Simulation summary

inward diffusion of N at the Al-terminated NiAl(100) surface, 1.5 N atoms/nm², from its most stable site on the surface to that up to 2.15 Å deep by BEEF-vdW + harmonic transition-state theory on rescaled rev-vdW-DF2 geometries and vibrations (remark: not checked against measurements) -> decimal logarithm of the rate constant k in reciprocal seconds at 200 °C -12.8, decimal logarithm of the rate constant k in reciprocal seconds at 300 °C -8.3, decimal logarithm of the rate constant k in reciprocal seconds at 400 °C -5.2
HfSiO4 (space group I41/amd), Al on Si's site next to interstitial H, charge -1, spin 1/2, about C1 symmetry, nucleus: H with 4 O at 1.90 to 2.13 Å, 1 Al at 1.93 Å and 1 Si at 1.95 Å, part of the defect and with the most spin by hybrid DFT (HSE06) (remark: this charge is never the stable one) -> isotropic component of the ¹H hyperfine tensor 1224 MHz, electron–nuclear dipolar coupling A$_{dip}$ of ¹H (A∥ = A$_{iso}$ + 2A_dip) -6.34 MHz, ∫(ρ↑ − ρ↓) dV over the atom's Voronoi cell 0.603 electrons, PAW-sphere s spin population of the atom 0.320 electrons, integrated p spin density inside the atomic PAW sphere 0.002 electrons
O-vacancy center plus extra F in the near-interface region of the Si$_4$O$_5$N$_2$/Si(001) structure, 0.6 Å on the silicon side of interface no. 2 by hybrid DFT (HSE06) (remark: one site in one model; this method missed its lab check) -> A$_{iso}$(29Si) of the atom with the highest spin population, q = 0 -206.8 MHz
GaN, Au-on-Ga substitution, charge 0, spin 1, about Cs symmetry, nucleus: Ga with 4 N at 1.93 to 1.96 Å, 3.12 Å from the atom with the most spin, mean of 2 alike by hybrid DFT (HSE06) (remark: the ground state is unsure; rough, as it's sensitive to the k-mesh; the isotropic part lacks core polarization) -> smallest-magnitude principal value of the ⁶⁹Ga hyperfine tensor -5.87 MHz, ⁶⁹Ga principal hyperfine coupling constant (second largest in magnitude) -9.18 MHz, ⁶⁹Ga principal hyperfine coupling constant (largest in magnitude) -9.71 MHz
amorphous indium-gallium oxide (1:1 In:Ga), In atom (bonded to 6 O; 3.64 Å from the defect) at an O vacancy (charge 0; the missing O was bonded to 2 In and 1 Ga; nearest metals Ga at 1.6 Å, In at 2.0 Å, In at 2.3 Å, In at 3.6 Å and In at 3.7 Å) by LAK on r2SCAN geometries (remark: such values missed their lab check, which had only other elements; a learned potential made the glass) -> ¹¹⁵In quadrupolar coupling constant C_Q 194 MHz
a-SiO$_2$ (free OH areal density 1.4 nm⁻²), recoil ejection of Si from the surface, outward normal impulse on the silicon atom, bound to the surface via 4 oxygen neighbors and recessed 1.27 Å from the highest atom, 1.45 nm² simulation cell at 0 K by r2SCAN molecular dynamics (remark: not checked against measurements; a learned potential made the glass) -> energy threshold for recoil-induced ejection (E$_{thr}$) 22.8 eV, threshold recoil energy as a multiple of the removal energy without relaxation 1.17
β-Ga2O3 (space group C2/m), C on O's site next to C on O's site, charge +1, spin 1/2, on the O site with 3 Ga at a mean 1.91 Å and the O site with 3 Ga at a mean 1.91 Å, about Ci symmetry, nucleus: O with 4 Ga at 1.87 to 2.05 Å, 2.8 Å from the atom with the most spin, mean of 2 alike by DD-PBE0 on HSE06 geometries -> ¹⁷O A$_{iso}$ 0.33 MHz, electron–nuclear dipolar coupling constant T for ¹⁷O (A∥ = A$_{iso}$ + 2T) -5.29 MHz, ¹⁷O nuclear quadrupole coupling e²Qq/h -1.76 MHz, ∫(ρ↑ − ρ↓) dV over the atom's Voronoi cell 0.029 electrons
bare Si0.5Ge0.5(100), with buckled dimers (p(2×2)), one impact of a neutral 50 eV Ar atom, incident along the normal, aimed at a point 0.1 Å from the middle of the widest gap between the top atoms, on a line that passes 0.51 Å from Ge 2.9 Å below the top and 1.52 Å from Ge 4.3 Å below the top, slab at 0 K by r2SCAN molecular dynamics (remark: the slab is thin for this impact; one trajectory, not a mean) -> largest depth attained by Ar along the inward normal from the uppermost host atom (negative above it) 2.03 Å
CoSi (space group P2$_1$3), freestanding [110]-oriented nanowire, 1.35 nm in diameter,, 84 atoms/cell, cell formula Co$_{42}$Si$_{42}$, 300 K, I ∥ wire axis by DFT (r2SCAN) (remark: not checked against measurements; magnetic here, unlike the bulk, perhaps spuriously; very sensitive to the Fermi level) -> ballistic electrical conductance for a chemical potential shift of -0.2 eV 2.12 G₀, ballistic electrical conductance for a chemical potential shift of -0.1 eV 1.62 G₀, ballistic electrical conductance for a chemical potential shift of +0.1 eV 1.81 G₀, ballistic electrical conductance for a chemical potential shift of +0.2 eV 2.58 G₀
cleavage of a bond to H in BH$_2$N(C(CH$_3$)(NCH$_3$))(CH$_3$)* forming BHN(C(CH$_3$)(NCH$_3$))(CH$_3$)* and H* on ruthenium (10$\bar{1}$1) by RPBE//rev-vdW-DF2 -> transition-state energy relative to the gas-phase reactant -1.47 eV
gaseous Y(NCO)3, name: tris(isocyanato)yttrium by G0W0@ωB97X-D3(BJ)//ωB97X-D3(BJ) (remark: not checked against measurements) -> negative of the energy of occupied level 7 relative to vacuum, counted from the highest, degenerate levels grouped 28.2 eV, negative of the energy of occupied level 8 relative to vacuum, counted from the highest, degenerate levels grouped 33.7 eV, negative of the energy of occupied level 9 relative to vacuum, counted from the highest, degenerate levels grouped 34.1 eV
ferroelectric orthorhombic HfO$_2$, pair made of a N-on-O substitution and a Sr-on-Hf substitution, lowest formation energy configuration for each q by DD-r2SCAN (remark: not checked against measurements) -> minimum eigenvalue of the elastic dipole tensor P(q = +1), electron chemical potential at the VBM (positive for a defect that expands the host) 18.4 eV, elastic dipole tensor, middle principal component, q = +1, E$_F$ at VBM, positive if the defect expands the lattice 26.1 eV, maximum eigenvalue of the elastic dipole tensor P$_{ij}$ for q = +1 and E$_F$ = E$_{VBM}$ (positive = expansive) 35.8 eV
C (space group Fd$\bar{3}$m), pair made of a substitutional O atom and a substitutional Sn atom, lowest formation energy configuration for each q by DD-r2SCAN -> minimum eigenvalue of the elastic dipole tensor P(q = -1), electron chemical potential at the VBM (positive for a defect that expands the host) 22.1 eV, elastic dipole tensor, middle principal component, q = -1, E$_F$ at VBM, positive if the defect expands the lattice 63.4 eV, maximum eigenvalue of the elastic dipole tensor P$_{ij}$ for q = -1 and E$_F$ = E$_{VBM}$ (positive = expansive) 85.4 eV
gas-phase dissociative ionization e⁻ + NbCl5(PMe3) → NbCl5⁺ + PMe3 + 2 e⁻ by PBE0-D3(BJ)//ωB97X-D3(BJ) (remark: not checked against measurements) -> thermodynamic threshold energy at 0 K 11.44 eV
OZn, pair made of a Mg-on-Zn substitution and Li at an interstitial site, charge +1, Cs symmetry, local vibrational mode: the 2nd highest of 5 by PBEsol at r2SCAN's lattice (remark: its lab check passed, but had no case like this; may lie within the host's longitudinal optical band) -> vibrational frequency in the harmonic approximation 574 cm^-1
Hf$_{0.5}$Zr$_{0.5}$O$_2$ (polar orthorhombic, No. 29) doped with La on 6.25% of cation sites and H on 3.12% of anion sites, zero external stress, single Hf$_{15}$Zr$_{15}$La$_2$O$_{62}$H$_2$ SQS cell, concerted ferroelectric switching by O migration across the cation layers via Pbcm by DFT-PBEsol (remark: the same calculation in r2SCAN+rVV10 missed its lab check; real films switch at far lower fields) -> intrinsic coercive field from the maximum slope of the switching path, forward 16.3 MV/cm, homogeneous-switching coercive field from the path's steepest slope, backward 16.1 MV/cm
structurally rearranged amorphous Si$_3$N$_4$ surface bearing NH$_2$ and NH groups, one impact of a neutral 5 eV Cl atom, incident along the normal, aimed at a point 0.1 Å from the highest Si atom, on a line that passes 0.60 Å from H 0.7 Å above the top and 0.66 Å from N at the top, slab at 0 K, at the moment of the greatest force on the projectile by r2SCAN+rVV10 on r2SCAN geometries (remark: not checked against measurements; one trajectory, not a mean; a learned potential made the glass) -> P.E. w.r.t. the resting slab and a non-interacting projectile 2.65 eV
interstitial C near the interface between nitrided SiO$_2$ and the polar faces of 4H-SiC, 0.6 Å into the amorphous SiO2 from interface 2, the C face, (000-1), of 4H-SiC against nitrided SiO2, bonded to 1 C + 3 Si at charge +2, bonded to 1 C + 2 Si at charge -4 by hybrid DFT (HSE06) (remark: one site in one model; the defect moves or rebonds away from this site; this method missed its lab check) -> C$\bar{1}$3 Fermi contact hyperfine constant A$_{iso}$ of the most spin-polarized atom, charge state -1 93.3 MHz
orthorhombic perovskite O$_3$PbZr (space group Pbam), Co at an interstitial site, Δμ$_i$ = 0 for all elements, relative to the elemental phases by rev-vdW-DF2 with HSE06 band edges (remark: a lower state may be missing; not checked against measurements) -> E$_{form}$ (E$_F$ at midgap) 1.67 eV, energetically most favorable charge state, Fermi level halfway between VBM and CBM 2 e
SiHMe3 adsorbed on bare Pd(111), coverage 0.95 per nm², intact by r2SCAN+rVV10 (remark: at best metastable, as a reacted form is lower in r2SCAN+rVV10) -> q$_{ads}$ (Bader, net) 0.02 e, Φ(with adsorbate) − Φ(without adsorbate) -0.30 eV
6-cation-layer rutile (P42/mnm) TiO$_2$(110) slab in vacuum, 2×1 cell, bare, 1 Hf_Ti per 38 Å² cell, dopants in the second cation layer by LDA on r2SCAN+rVV10 geometries (remark: not checked against measurements) -> solution energy (taking up monoclinic HfO2 and giving off rutile TiO2) 0.486 eV per Hf, doping-induced change in the vacuum level difference (dopant-side surface minus opposite surface) 0.27 eV
ferroelectric Pca2_1 Hf$_{0.5}$Zr$_{0.5}$O$_2$(111) film sandwiched between Ru(0001) electrodes under short-circuit conditions, thickness 6 cation planes, ordered alloy, hcp Ru electrodes strained onto the film, abrupt single-domain, P with respect to cubic fluorite, top interface with its first electrode layer replaced by W, P directed toward the top by LDA on r2SCAN+rVV10 geometries (remark: not checked against measurements; the film became distorted at an interface) -> out-of-plane electric field in the film (negative when opposite to the polarization) -2.9 MV/cm
amorphous In-Ga oxide (In:Ga = 2:1), O atom (neighbours Ga at 2.03 Å (which has 5 O), Ga at 2.04 Å (5 O), In at 2.18 Å (5 O), In at 2.37 Å (6 O); 2.42 Å from the defect) at interstitial H (charge -1; as H on metal; nearest metals Ga at 1.7 Å, In at 2.2 Å, In at 2.8 Å, Ga at 2.9 Å and Ga at 3.1 Å) by r2SCAN ΔSCF (remark: not checked against measurements; a learned potential made the glass; the structure isn't a minimum in HSE06; usually not the lowest form at this charge; without the cell's charged background, about 0.2 eV higher per unit of positive charge) -> XPS chemical shift ΔE$_b$ of the O 1s level relative to its mean in the defect-free film -0.10 eV
a-C:H with a hydrogen content of 36 at.% (simulation cell C$_{96}$H$_{54}$), reaction C-C + HBr → C-Br + H-C of one molecule with one C-C bond, d(C–C) = 1.57 Å for a single typical bond, attacked C: 1 H, 3 C, leaving C: 4 C at 98/104/121° to the bond by r2SCAN on r2SCAN+rVV10 geometries (remark: not checked against measurements; the glass is a bond-switching model) -> ΔE(free molecule + empty glass → pre-reaction complex) 1.79 eV
bare MgO(100), ordered monolayer of the amine C6H7N (R-NH2 → RNH2*, R = phenyl), 3.79 molecules per nm², 2 per cell by r2SCAN+rVV10 on rev-vdW-DF2 geometries (remark: not checked against measurements) -> energy change per molecule on reaction of the gas with the uncoated surface (negative if energy is released) -1.03 eV
second transition state in the aqueous cleavage of the Si-H bond of Si(OSiH3)(SiH3)2-H (a cluster model of silicon's native oxide) by NH2O⁻, 3 further explicit waters, etchant at 1 mol/L, associative path; at this point: Si-H breaks and H transfer by B3LYP-D4/C-PCM -> Si–H distance to the leaving group 2.234 Å, unsigned wavenumber of the imaginary mode 402 cm^-1
ordered Ga$_{0.75}$Al$_{0.25}$P (space group P$\bar{4}$3m), Pd-on-Ga substitution, atomically ordered alloy by DD-RSH-CAM (remark: less sure for a partly filled d or f shell; a charge may not be stable) -> E(2-/3-) - E$_{VBM}$ 2.32 eV, E$_{CBM}$ - E(2-/3-) 0.06 eV
the aqueous cleavage of the Ge-Si bond of Ge(SiH3)(OH)F-SiH3 (a cluster model of SiGe) by water, 3 further explicit waters, in pure water, associative path by B3LYP-D4/C-PCM (remark: this method missed its lab check; ωB97M-V's barriers for Ge and SiGe are far above those from measured etch rates) -> Gibbs free energy at 25 °C of the upper point relative to the lower point (points taken from the ωB97M-V barrier) 169.6 kJ/mol
amorphous indium-gallium oxide (1:2 In:Ga), Ga atom (bonded to 4 O at 1.77 to 1.94 Å), sample 4, generated by quenching, no defect introduced by r2SCAN with semicore states (remark: such values missed their lab check; a learned potential made the glass) -> ⁷¹Ga NMR quadrupolar coupling parameter C_Q 24.3 MHz
bare monoclinic ZrO2(001), ordered monolayer of the sulfonic acid C4H10O3S (R-SO3H → RSO3* + H*, R = butyl, H* on a surface anion), 3.73 molecules per nm², 1 per cell by rev-vdW-DF2 (remark: this kind of calculation missed its lab check; such tilts were far too large) -> chain tilt with respect to the substrate normal 41 deg
interstitial H in amorphous Sn-Zn oxide (Sn:Zn = 1:1), mean over samples by HSE06 (relaxed in HSE06) + transition-state theory with r2SCAN prefactors (remark: a learned potential made the glass; the activation energy is too high, to judge by measurements on In-Ga-Zn oxides) -> activation energy of the defect's diffusivity at charge +1, 100 to 400 °C 1.18 eV
B$_2$Ti (space group P6/mmm), Cr-on-Ti substitution, chemical potentials bounded by the elemental phases or spontaneous vacancy formation, competing compounds not considered by RPBE on r2SCAN geometries (remark: not checked against measurements; may not be converged with the cell's size) -> heat of solution of bulk chromium at the Ti-rich limit 2.48 eV, heat of solution of bulk chromium at the B-rich limit -0.63 eV